Within PBEsol ΔSCF on r2SCAN+rVV10 geometries, a surface N atom (bonded to 3 Si; 0.4 Å below the adsorbate-free surface's top heavy atom) beside reacted CF4 (split into CF2 (on N) and 2 × F (on Si)) on adsorbate-free β-Si3N4(0001) (coverage 0.67 per nm²) (remark: its lab check passed, but had no case like this; the surface is metastable, as it has a lower form; other products may be lower) is found to have a BE(N 1s) relative to E_vac of the surface prior to adsorption (single-line experimental calibration) of 403.61 eV and a N 1s CLS relative to the substrate component of 0.80 eV.

Within r2SCAN+rVV10, the etch step (*Ge)SiH(OH)2 → *GeH + Si(OH)2(g) (Si(OH)2 leaving) on H-terminated Ge(111) (one H per surface Ge atom) (1.25 nm² cell) is found to have an outward surface dipole change per cell from before to after the step, with any gas-phase product removed of 0.23 e Å.

Within r2SCAN+rVV10, a top Cu atom (originally bonded to 3 Cl) carrying 1 SMe2 on CuCl(110) slab (1.60 nm² cell) (remark: the whole slab distorted, so it may not be the real surface) is found to have a Bader atomic charge of Cu of 0.59 e, a Σq_Bader over the ligands of 0.15 e, a distance the Cu atom is displaced outwards of 0.59 angstrom, a shortest bond distance from the Cu atom to the surface of 2.29 angstrom and a number of surface atoms still bonded to the Cu atom of 3.

Within LAK on r2SCAN geometries, an O atom (bonded to 1 In and 2 Ga; 3.71 Å from the defect) at interstitial H (charge -1; as a hydroxyl; nearest metals Ga at 2.5 Å, Zn at 2.7 Å, In at 2.7 Å, Ga at 3.0 Å and In at 3.0 Å) in In-Ga-Zn oxide (amorphous, 1:4:1 metal atomic ratio) (remark: such values missed their lab check; a learned potential made the glass; it may ionize in a larger cell; metals trap two of the electrons, and in HSE06 such forms are almost never as stable as charge +1; includes a lasting rearrangement of the glass) is found to have a NQCC C_Q for ¹⁷O of 4.83 MHz.

gaseous PH(NHMe)2 (name: bis(methylamino)phosphine) was studied in binary-encounter-Bethe (BEB) theory on G0W0 levels//ωB97X-D3(BJ) (remark: not checked against measurements), where its electron energy at the peak of the ionisation cross section equals 71 eV.

An O atom (bonded to 2 Ga and 1 Zn; 3.22 Å from the defect) at interstitial H (charge -1; as a hydroxyl; nearest metals Ga at 2.5 Å, Ga at 2.8 Å, Ga at 2.8 Å, Ga at 2.8 Å and Zn at 3.2 Å) in amorphous Ga-Zn oxide (Ga:Zn = 5:1) was studied in LAK on r2SCAN geometries (remark: such values missed their lab check; a learned potential made the glass; metals trap two of the electrons), where its NQCC C_Q for ¹⁷O equals 4.06 MHz.

Within RPBE, Co_Ni substitutional defect at the coincidence-site interface of NiAl(110) and Ta-terminated WC-structured TaN(0001) (one solute atom per 1.51 nm², matched at 13:20 surface cells, rotated by 16.1°, TaN strained by 1.5% and -0.6%) (remark: not checked against measurements; an idealized interface, with no sites tried inside the TaN) is found to have a solute segregation energy to the energetically preferred site from a substitutional site in bulk NiAl (negative if bound) of -0.02 eV.

HI* + Cl* → HCl* + I* on Ru(0001) (5.9 Cl/nm² precoverage) (1.02 nm² cell) was studied in optB88-vdW//rev-vdW-DF2 (remark: the same calculation in rev-vdW-DF2 missed its lab check on clean surfaces' barriers; the barrier may be too low, as DFT didn't follow the whole path; DFT didn't follow the whole path), where its activation energy relative to the separately adsorbed reactants equals 0.66 eV and its reverse barrier referenced to the products adsorbed separately equals 1.16 eV.

the dissociation of adsorbed CH3CH2CH2 into adsorbed CH3CHCH2 and H on Pt(111) was studied in harmonic transition-state theory on rev-vdW-DF2 (remark: this method missed its lab check on barriers), where its log10 of the forward rate constant in s⁻¹ at 200 °C equals 7.7, its log10 of the forward rate constant in s⁻¹ at 300 °C equals 8.6, its log10 of the forward rate constant in s⁻¹ at 400 °C equals 9.3 and its log10 of the reverse rate constant in s⁻¹ at 300 °C, per site at unit coverages equals 4.9.

An O atom (bonded to 1 Ti at 2.00 Å and 2 Hf at 2.00 to 2.04 Å; 4.1 Å from the defect's centre; 2.0 Å into the amorphous HfO2 from the electrode's outer plane) at a C vacancy (2.0 Å into the electrode from the electrode's outer plane) in a stack of amorphous HfO2 between Ti3AlC(001) electrodes was studied in r2SCAN ΔSCF (remark: atoms' shifts narrowly missed their lab check; one small model of the interface; the stack's own moments are left out), where its change in the same atom's O 1s binding energy on introducing the defect equals -0.03 eV.

Within DD-RSH-CAM, Gd replacing Zr (Gd_Zr) in HZO (P2_1) (an ordered alloy) is found to have a displacement of Gd from the lattice site in charge state +1 of 0.05 angstrom.

Within DFT-r2SCAN, calcium-doped InSb (F-43m) with a dopant concentration of 4.5×10²⁰ atoms/cm³ (3.12% of the indium replaced) (periodic array of neutral dopants, at the undoped r2SCAN+rVV10 lattice, no spin-orbit coupling) (remark: not checked against measurements) is found to have a valence-band shift ΔE_v relative to the undoped crystal, aligned at the host cores of 0.018 eV, an unfolded spectral weight of the valence band maximum of 97 %, a percentage contribution of calcium to the valence band maximum (VBM) of 1.4 %, a shift of the conduction band minimum on doping, referenced to the host atomic cores of 0.100 eV, an unfolded spectral weight of the conduction band minimum of 90 % and a Ca character of the CBM of 0.1 %.

Within PBEsol on r2SCAN geometries, Bi diffusion via vacancies in rhodium (Fm-3m) (on Rh's site, paired with a vacancy of Rh) (remark: not checked against measurements) is found to have an activation energy for migration in three dimensions of 2.14 eV, a highest saddle-point energy for solute jumps, relative to the most stable solute–vacancy pair of 0.76 eV and an E_b(solute–vacancy), with E_b > 0 for attraction of 0.73 eV.

A defect pair of interstitial F and Li replacing Zn (F_i–Li_Zn) in IGZO (P2/m) (Ga and Zn ordered in rows, charge -1, spin 1/2, about C1 symmetry, nucleus: F with 1 Li at 1.80 Å, 1 Ga at 1.87 Å and 1 Zn at 2.13 Å, part of the defect, 2.19 Å from the atom with the most spin) was studied in DFT-HSE06, where its integrated spin magnetization in the atom's Voronoi volume equals 0.061 electrons, its net s-electron spin within the atom's projector augmented-wave sphere equals 0.001 electrons and its atomic p spin population ρ_p (PAW sphere) equals 0.060 electrons.

Within r2SCAN+rVV10, the band of the symmetric C-H stretch of CH3 bonded to Si (3 modes per cell) at the reacting site before the step O-SiMe3* + SiH2Cl2 → O-SiH2Cl* + SiMe3Cl (earlier: SiMe3(NMe2) binds at O-H and loses NMe2 as HNMe2) on hydroxylated (101) face of α-cristobalite SiO2 with 4.9 OH nm⁻² present as single silanols (1.6 nm² cell) is found to have a mean length of the bonds involved in the stretch of 1.095 angstrom and a bond-projected interatomic force constant in Cartesian coordinates of 30.0 eV/Å².

Within DD-PBE0 on HSE06 geometries, Mn on Ge's site in rutile GeO2 (P42/mnm) (charge 0, spin 3/2, about D2h symmetry) is found to have a total germanium spin population of 0.03 electrons, a total manganese spin population of 2.92 electrons and a total oxygen spin population of 0.05 electrons.